Computed values

[HSE] Mn₂ZnO₆ (P3̄1m, trigonal), (101̄1) face, 11.9 Å slab: largest atomic spin magnetic moment = 2.611 Bohr magnetons
[r²SCAN+rVV10] KMoPO₅Cl (P4/nmm, tetragonal), (100) face, 6.4 Å slab: largest atomic spin magnetic moment = 0.487 Bohr magnetons
[GGA-PBEsol] TiNbF₆ (Fm3̄m, cubic) (remark: doubtful: two programs disagree under PBEsol): largest atomic spin magnetic moment = 1.098 Bohr magnetons
[r²SCAN+rVV10] TeSO₄ (Cc, monoclinic), Liᵢ⁰ center, 24-atom simulation cell (remark: doubtful: the result may have an error that comes from the set-up or the analysis): largest atomic spin magnetic moment = 0.220 Bohr magnetons
[BEEF-vdW] potassium manganese chloride (KMnCl₃) (P4/mbm, tetragonal), (100) face, 6.9 Å slab (remark: not the ground state): largest atomic spin magnetic moment = 4.464 Bohr magnetons
[HSEsol] LiH2N, neutral H vacancy in a sheet, 48-atom cell (remark: doubtful: the result may have an error that comes from the set-up or the analysis): largest atomic spin magnetic moment = 0.597 Bohr magnetons
[PBEsol+SOC] UMnO₄ (Imma, orthorhombic) (remark: doubtful: the moment doesn't fit the electron count, so bands are partly filled on this k-mesh): largest atomic spin magnetic moment = 4.076 Bohr magnetons, maximum absolute site-resolved orbital moment m_orb = 0.511 Bohr magnetons
[PBEsol+U] Li₂UBr₆ (C2/m, monoclinic), (010) face, 11.7 Å slab: largest atomic spin magnetic moment = 2.076 Bohr magnetons
[r²SCAN] Ta₂NbO₆ (P4₂/mnm, tetragonal), Fe_Nb center, substituted fraction x = 1/4: largest atomic spin magnetic moment = 3.477 Bohr magnetons
[r²SCAN] U₃Pd₃Sb₄ (I4̄3d, cubic): largest atomic spin magnetic moment = 2.092 Bohr magnetons
[HSE] ZrMnP (Pnma), (010) surface, 3.6 Å film (remark: doubtful: the result may owe much to the strain of another method's geometry): largest atomic spin magnetic moment = 3.523 Bohr magnetons
[HISS] Sc₆ReO₁₂ (R3̄, rhombohedral): largest atomic spin magnetic moment = 0.570 Bohr magnetons
[HSE] β-zinc molybdate, As_O center (2-fold site), substituted fraction x = 1/16 (remark: doubtful: two programs disagree under PBEsol): largest atomic spin magnetic moment = 0.532 Bohr magnetons
[HSE] monoclinic lanthanum oxyorthosilicate, Hf_La center (7-fold site), substituted fraction x = 1/8 (remark: doubtful: the result may have an error that comes from the set-up or the analysis): largest atomic spin magnetic moment = 0.085 Bohr magnetons
[r²SCAN] Sc₂CoGa (Fm3̄m, cubic) (remark: not the ground state; doubtful): largest atomic spin magnetic moment = 1.604 Bohr magnetons
[r²SCAN] sellaite (magnesium fluoride), Bi_Mg center, substituted fraction x = 1/8 (remark: doubtful: differences from other cells or methods may come from unequal k-meshes, smearings or other settings): largest atomic spin magnetic moment = 0.203 Bohr magnetons